First-principles data

We ran r2SCAN+rVV10 on a parallel AlTe bilayer (GaSe prototype) translating from AbbA BccB to AbbA CaaC stacking (stacking sequence read from the bottom up, capital letters denote anions) (remark: not checked against measurements) and found that its change in electrostatic potential difference across the slab (vacuum above minus vacuum below) is 38.3 mV, its out-of-plane 2D switchable polarisation (magnitude of ΔPz/2) is 0.169 pC/m, its interlayer binding energy is 13.61 meV/Å², its sliding energy barrier is 15.94 meV per unit cell, its barrier height per unit area along the sliding path is 1.107 meV/Å² and its peak shear stress between the layers is 239 MPa.
We ran HSE06-D3(BJ) on r2SCAN+rVV10 geometries on a parallel CdCl2-on-SnSe2 heterobilayer sliding from the AbC AbC to the AbC BcA configuration (bottom-up stacking notation, uppercase anions, strained into a commensurate 1×1 cell) (remark: not checked against measurements) and found that its change in electrostatic potential difference across the slab (vacuum above minus vacuum below) is -19.8 mV and its out-of-plane 2D switchable polarisation (magnitude of ΔPz/2) is 0.088 pC/m.
When a bilayer of GaSe-type Ga2SeTe (Se-Ga-Ga-Te from the bottom) on SnSe2 sliding from AbC AccA to AbC BaaB stacking (bottom-up stacking notation, uppercase anions, strained into a commensurate 1×1 cell) is calculated with rev-vdW-DF2 (remark: not checked against measurements; rough, as the gap is nearly or fully closed), the change in electrostatic potential difference across the slab (vacuum above minus vacuum below) is 4.8 mV and the out-of-plane 2D switchable polarisation (magnitude of ΔPz/2) is 0.021 pC/m.
We ran optB86b-vdW on an antiparallel bilayer of H-WTe2 on ZrS2 sliding from AbC AcA to AbC BaB stacking (bottom-up stacking notation, uppercase anions, strained into a commensurate 1×1 cell) (remark: not checked against measurements; rough, as the gap is nearly or fully closed) and found that its change in electrostatic potential difference across the slab (vacuum above minus vacuum below) is -65.0 mV and its out-of-plane 2D switchable polarisation (magnitude of ΔPz/2) is 0.288 pC/m.